DFT results

Within r2SCAN+rVV10 with HSE06 band edges, O on F's site in BaMgBiF in P4/nmm (in the growth that favours it most) is found to have a formation energy with Fermi level at valence band top (charge 0) of 2.33 eV and a formation energy with Fermi level at valence band top (charge -1) of 2.38 eV.